First-principles data

- PdTl2 (I4/mcm, no. 140): r2SCAN+rVV10 hyperbolic bandwidth 0.00 eV, chroma C* 9, L* colour parameter 87, a* (+ red, − green) 1, yellowness (b*) 8, smallest eigenvalue of the plasma frequency tensor 4.49 eV
- ZrCl (P-3m1): r2SCAN meta-GGA hyperbolic bandwidth 0.18 eV, chroma C* 22, L* colour parameter 76, a* (+ red, − green) -13, yellowness (b*) 18, smallest eigenvalue of the plasma frequency tensor 0.25 eV
- Sr2Mg3Hg (R-3m, no. 166): r2SCAN meta-GGA hyperbolic bandwidth 0.00 eV, chroma C* 16, L* colour parameter 89, a* (+ red, − green) -2, yellowness (b*) 15, smallest eigenvalue of the plasma frequency tensor 4.58 eV
- Y2Se (P-3m1, no. 164): r2SCAN meta-GGA hyperbolic bandwidth 0.00 eV, chroma C* 3, L* colour parameter 67, a* (+ red, − green) -3, yellowness (b*) 1, smallest eigenvalue of the plasma frequency tensor 1.44 eV
- Zr3Se4 (Cmmm, no. 65): r2SCAN meta-GGA hyperbolic bandwidth 0.00 eV, chroma C* 28, L* colour parameter 66, a* (+ red, − green) 18, yellowness (b*) 22, smallest eigenvalue of the plasma frequency tensor 4.15 eV
- SrPt2Ga2 (I4/mmm, no. 139): r2SCAN meta-GGA hyperbolic bandwidth 0.00 eV, chroma C* 14, L* colour parameter 83, a* (+ red, − green) 2, yellowness (b*) 14, smallest eigenvalue of the plasma frequency tensor 4.70 eV
- BaCu2Zn3 (P6/mmm): r2SCAN meta-GGA hyperbolic bandwidth 0.00 eV, chroma C* 2, L* colour parameter 84, a* (+ red, − green) 0.00, yellowness (b*) 2, smallest eigenvalue of the plasma frequency tensor 4.77 eV
- LuNiGe2 (Cmcm, no. 63): r2SCAN meta-GGA hyperbolic bandwidth 0.00 eV, chroma C* 1, L* colour parameter 75, a* (+ red, − green) 0.00, yellowness (b*) 1, smallest eigenvalue of the plasma frequency tensor 3.63 eV
- CaYPt2 (Fm-3m, no. 225): r2SCAN meta-GGA hyperbolic bandwidth 0.00 eV, chroma C* 19, L* colour parameter 82, a* (+ red, − green) 2, yellowness (b*) 19, smallest eigenvalue of the plasma frequency tensor 6.52 eV
- BaSrCu4As4 (P4mm): r2SCAN meta-GGA hyperbolic bandwidth 0.24 eV, chroma C* 12, L* colour parameter 61, a* (+ red, − green) 4, yellowness (b*) -11, smallest eigenvalue of the plasma frequency tensor 2.27 eV
- In2Te (I4/mmm, no. 139): r2SCAN+rVV10 hyperbolic bandwidth 0.00 eV, chroma C* 4, L* colour parameter 85, a* (+ red, − green) -3, yellowness (b*) 2, smallest eigenvalue of the plasma frequency tensor 4.99 eV
- LiCdZn (P3m1, no. 156): r2SCAN meta-GGA hyperbolic bandwidth 0.00 eV, chroma C* 7, L* colour parameter 82, a* (+ red, − green) 4, yellowness (b*) -6, smallest eigenvalue of the plasma frequency tensor 6.87 eV